DFT results

| Compound | Symmetry | Method | Formation energy [eV per atom] |
|---|---|---|---|
| Zn2Cu4VSc | P4/mmm | r²SCAN | -0.1 |
| ZrGaAl2 | I4/mmm | r²SCAN | -0.5 |